Calculated properties

When sphalerite-type CdTe is calculated with PET-OMAD-S (machine-learned potential), the longitudinal speed of sound in a polycrystal is 3.178 km/s, the transverse speed of sound in a polycrystal is 1.522 km/s and the elastic Debye temperature is 156.9 K. Experimentally, it has a longitudinal speed of sound of 3.08 km/s, a transverse speed of sound of 1.7 km/s (zincblende, 300 K) and a Debye temperature of 164 K (sphalerite, 0 K).
When SnZr5N8 (space group F-43m) is calculated with PET-OMat-S (machine-learned potential), the longitudinal speed of sound in a polycrystal is 7.044 km/s, the transverse speed of sound in a polycrystal is 3.695 km/s and the elastic Debye temperature is 513.5 K.
We ran PBEsol on InAl2AsSb2 (space group Cm) and found that its longitudinal speed of sound in a polycrystal is 4.415 km/s, its transverse speed of sound in a polycrystal is 2.446 km/s and its elastic Debye temperature is 265.6 K.
We ran LDA on rock-salt ScN (space group Fm-3m) and found that its longitudinal speed of sound in a polycrystal is 9.975 km/s, its transverse speed of sound in a polycrystal is 6.170 km/s and its elastic Debye temperature is 914.4 K. As measured, it has a Debye temperature of 721 K.